Calculated properties

1. TiW₂VO₈ (Cm): DFT (r2SCAN) (remark: doubtful: it includes the strain energy of another functional's geometry) alloy formation enthalpy from the Cm parent compounds Ti₃VO₈ and W₃VO₈ -69.46 meV per atom